Calculated properties

formula  space group  system  method  remark  result
amorphous InGaZnO₄ surface carrying 6.9 × 10¹⁴ OH/cm²  -  band of the bend of OH bonded to two Zn (the lower in wavenumber of 2 such; one mode per cell) at the reacting site before the step O-H* + O-AlCl2* → (O)2AlCl* + HCl (earlier: AlCl3 monomer binds at O-H and loses Cl as HCl), in-plane cell area of 1.2 nm²  rev-vdW-DF2  such values missed their lab check in r2SCAN+rVV10; one small patch, and a learned potential made the glass; other bonds also changed, which the equation doesn't show  harmonic wavenumber 731 cm-1
zinc-blende CdS  -  Gd(Cd)  DD-RSH-CAM + a hydrogenic model with r2SCAN's band mass  this method missed its lab check; 4f levels left out  transition level above valence band (+1/0) 2.65 eV; transition level below conduction band (+1/0) 0.03 eV
bare AlN(10-10)  -  C atom (in C2H5; bonded to 3 H and C) of reacted GaEt3 (split into C4H10Ga (on Al and N) and C2H5 (on Al)), coverage 1.08 per nm²  r2SCAN+rVV10  other products may be lower  bond length C-H 1.10 Å; bond length C-C 1.53 Å; height above the adsorbate-free surface's top heavy atom 2.5 Å
otherwise H-passivated Si(001)-(2×1) surface  -  band of the Si-Cl stretch of Cl bonded to Si (one mode per cell) at the reacting site before the step Cl* + H* → HCl(g) (with both atoms from the first of two neighbouring top atoms that aren't dimerised (SiH-Cl and SiH-H); each site atom also has an outer H), in-plane cell area of 2.4 nm²  rev-vdW-DF2  -  mean length of the stretching bonds 2.090 Å
Nb₂N  P3̄1m, #162  Clᵢ diffusion, in its equilibrium configuration Cl kicks out a host N atom and occupies its site  RPBE on rescaled r2SCAN geometries  not checked against measurements; the lowest interstitial has a host atom off its site, which may take a high barrier to reach; in the undisturbed crystal it would dissolve less, bind to vacancies more strongly and perhaps move faster; the small cell strains the saddle, raising its energy; reaching this path from the most stable site may cost more  migration barrier for diffusion in three dimensions (without zero-point energy) 2.55 eV; migration barrier for diffusion in three dimensions (with zero-point energy from r2SCAN) 2.55 eV
interstitial Ga near the interface of amorphous HfO2 on amorphous In3GaZn2O8  -  0.0 Å into the amorphous In3GaZn2O8 from interface 2, bonded to 4 O at charge +3, bonded to 1 Ga + 3 O at charge +1  HISS  one site in one model; one charge is only metastable; includes a wider rearrangement of the stack; not converged with the cell's size; the same calculation in HSE06 missed its lab check  transition level above valence band of amorphous In3GaZn2O8 (+3/+2) 4.62 eV
oxidation of SiF₃-CH₂SiH₃ at its Si-C bond by HO₂⁻ ion in water (cluster model of SiC or SiCO)  -  1 M etchant, +3 explicit H2O, multi-step oxidation  r2SCAN-D4/SMD//B3LYP-D4  this method missed its lab check  Gibbs energy barrier at 25 °C (largest rise from the reactants or any minimum reached first, even off the path) 86.4 kJ/mol; log10 of the Eyring rate per bond in s⁻¹ (25 °C, 1 mol/L of etchant) -2.3
dissociation of Mo(PF₃)₆* into Mo(PF₃)₅* and PF₃* on the Mo(110) surface precovered with PF₃ at 1.7 nm⁻²  -  in-plane cell area 1.75 nm²  harmonic transition-state theory on rev-vdW-DF2  this method missed its lab check on clean surfaces' barriers; a lower path, on which other bonds change too, may exist; only an estimate, as no saddle converged; may be too fast, as any rise to the separated fragments isn't counted  log10 of the forward rate constant in s⁻¹ (200 °C) -0.9; log10 of the forward rate constant in s⁻¹ (300 °C) 1.5; log10 of the forward rate constant in s⁻¹ (400 °C) 3.1; log10 of the reaction probability per collision from the gas (300 °C, if the layer doesn't block it) -11.2
activated complex through which Al(C₂H₅)(CH₃)Cl and Zn(C₂H₅)₂ exchange ligands in the gas phase to form Al(C₂H₅)₂Cl and Zn(C₂H₅)(CH₃)  -  singlet PES  ωB97X-D3(BJ)  -  magnitude of the imaginary frequency 50 cm-1; Cl-Zn distance (additional bond between the two reactants) 2.40 Å; Cl-Zn Mayer bond order (additional bond between the two reactants) 0.55; total Hirshfeld charge on the first reactant's atoms -0.11 e
tetragonal P42/nmc Hf₀.₇₅Zr₀.₂₅O₂ with Si substituting 3.12% of the cations  -  unstressed, disorder represented by a single Hf₂₃Zr₈SiO₆₄ quasirandom cell  HSE06  not checked against measurements; the tetragonal cell is distorted, and is tetragonal only on average  mean optical permittivity 4.44
amorphous HfO2 with 6.7 OH per nm²  -  band of the bend of OH bonded to two Hf (mixed with the antisymmetric Hf-O stretch of O bonded to two Hf; the 2nd highest in wavenumber of 4 such; 2 modes per cell) at the reacting site after the step O-H* + HfCl4 → O-HfCl3* + HCl, 1.2 nm² cell  rev-vdW-DF2  not checked against measurements; one small patch, and a learned potential made the glass; the product may have lower forms  infrared intensity (per cell, field normal to the surface) 46 km/mol
solid Fe(C5H4Cl)2 (C5H4Cl has SMILES Clc1cc[cH-]c1)  -  molecular crystal, space group C2/c, 2 formula units per primitive cell  rev-vdW-DF2  this method missed its lab check on differences between like compounds; this functional's sublimation energies depend on the pseudopotentials  static sublimation energy (no vibrations) 100.5 kJ/mol; sublimation enthalpy at 298 K 95.0 kJ/mol; energy to separate the crystal into unrelaxed molecules 102.2 kJ/mol; energy change of a free molecule on relaxing from its shape in the crystal -1.6 kJ/mol